When Nb<sub>2</sub>SnC MAX phase is calculated with r²SCAN, the maximum phonon energy is 77 meV.

When electrons in beta-BeO is calculated with PBEsol on HSE06 bands, the maximum phonon energy is 144 meV.

We ran r²SCAN on Y<sub>4</sub>CN [Imma, #74] and found that its maximum phonon energy is 60 meV.

We ran PBEsol on HSE06 bands with spin–orbit coupling on holes in CuBS<sub>2</sub> [I-42d, #122] (remark: The power factor isn't converged with the carriers' mesh of wavevectors) and found that its maximum phonon energy is 86 meV.

We ran r²SCAN on ZrAl<sub>4</sub>C<sub>4</sub> [P-3m1, #164] and found that its maximum phonon energy is 110 meV.

When Mo<sub>2</sub>C [Pbcn, #60] is calculated with r²SCAN, the maximum phonon energy is 86 meV.

We ran r²SCAN on MgAl<sub>2</sub>Si<sub>2</sub> [P-3m1, #164] and found that its maximum phonon energy is 51 meV.

We ran r²SCAN on Pt5TlSi [P4/mmm] and found that its maximum phonon energy is 46 meV.

When CaZnGa<sub>3</sub> [I-4m2, #119] is calculated with r²SCAN, the maximum phonon energy is 32 meV.

We ran r²SCAN on Sr<sub>2</sub>Pd<sub>6</sub>As<sub>3</sub> [P-62m, #189] and found that its maximum phonon energy is 29 meV.

When Ba<sub>3</sub>Nb<sub>2</sub>O<sub>7</sub> [I4/mmm, #139] is calculated with r²SCAN, the maximum phonon energy is 83 meV.

When TaNb<sub>2</sub>Sn [P4<sub>2</sub>/mmc, #131] is calculated with r²SCAN, the maximum phonon energy is 28 meV.

When SrNi<sub>2</sub>P<sub>2</sub> [I4/mmm, #139] is calculated with r²SCAN, the maximum phonon energy is 43 meV.

When ZrP<sub>2</sub> [Pnma, #62] is calculated with r²SCAN, the maximum phonon energy is 50 meV.

We ran PBEsol with spin–orbit coupling on BaSn<sub>5</sub> [P6/mmm, #191] and found that its maximum phonon energy is 17 meV.

We ran r²SCAN on ZrGe [Pnma, #62] and found that its maximum phonon energy is 32 meV.